Simulation summary

| formula | symmetry | system | theory | remark | surface energy [J/m²] |
|---|---|---|---|---|---|
| CuGa15Bi8P8 | C2 | (011) surface | r²SCAN+rVV10 | - | 0.7 |
| Ge5Te6 | C2/m | (11-1) surface | r2SCAN meta-GGA | - | 0.1 |
| Th6Mn23-type Y6Fe23 | - | (111) surface | r2SCAN meta-GGA | - | 1.7 |
| Cu2HgSnSeS3 | Cm | (110) surface | r2SCAN meta-GGA | - | 0.4 |
| MgHg12Cd11O24 | C2/m | (010) surface | r2SCAN meta-GGA | - | 0.6 |
| CsSrH3 | Pm-3m | (210) surface | r²SCAN+rVV10 | - | 0.5 |
| Bi4P3Te | Pm | (101) surface | r2SCAN meta-GGA | - | 0.2 |
| Sr2Pd6Ge | C2/m | (110) surface | r2SCAN meta-GGA | - | 1.1 |
| Fe3NiSi | P213 | (110) surface | r2SCAN meta-GGA | - | 2.2 |
| AgCd2AlO4 | Pmn21 | (010) surface | r2SCAN meta-GGA | - | 0.8 |
| LiTaTeO6 | R3 | (10-11) surface | GGA-PBEsol | may be polar | 1.4 |
| TiTa3N4 | Pm-3m | (110) surface | r2SCAN meta-GGA | perhaps lowered by a distortion | 1.8 |
| In4PbBi3 | I4/mcm | (112) surface | r²SCAN+rVV10 | perhaps lowered by a distortion | 0.5 |
| CrMo17N36 | R3m | (01-15) surface, spin polarization neglected | r2SCAN meta-GGA | may be polar | 2.6 |
| HgGa4As4Se | R3m | (0001) surface | r²SCAN+rVV10 | may be polar | 0.8 |
| Ca3CoC4 | C2/m | (311) surface, spin polarization neglected | r2SCAN meta-GGA | - | 1.0 |
| Zn3Sb2O8 | C2/c | (111) surface | r2SCAN meta-GGA | - | 0.9 |
| Ag2GeTeS2 | Imm2 | (011) surface | r²SCAN+rVV10 | may be polar | 0.6 |
| Re3Fe13 | Amm2 | (120) surface | r2SCAN meta-GGA | - | 2.9 |
| Au8Sn3 | R-3c | (10-14) surface | r2SCAN meta-GGA | perhaps lowered by a distortion | 0.5 |
| Y24Al7TcO48 | P1 | (-111) surface | r2SCAN meta-GGA | - | 1.1 |
| Ba24MnZr5O36 | P-3 | (10-11) surface | r2SCAN meta-GGA | - | 0.8 |
| Sc5SbAs2 | Pnma | (011) surface | r²SCAN+rVV10 | - | 1.2 |
| KAg23S8F8 | P1 | (010) surface | r2SCAN meta-GGA | - | 0.3 |
| CsTlO | C2/m | (11-1) surface | r2SCAN meta-GGA | - | 0.2 |
| Nd4Zr3TiO14 | R-3m | (10-17) surface | r2SCAN meta-GGA | - | 1.3 |
| Ti3P-type Ta3Si | - | (110) surface | GGA-PBEsol | - | 2.5 |
| Ti2FeRu4RhB2 | P2/m | (103) surface | r2SCAN meta-GGA | - | 2.7 |
| TaSn2 | Fddd | (010) surface | DFT-LDA | - | 1.5 |
| cubic lead hafnate | Pm-3m | (210) surface | r2SCAN meta-GGA | perhaps lowered by a distortion | 1.0 |
| Ca7Mg(O2)8 | P1 | (100) surface | r2SCAN meta-GGA | - | 0.6 |
| Pd4ZnSi | Pnma | (102) surface | RPBE | - | 1.1 |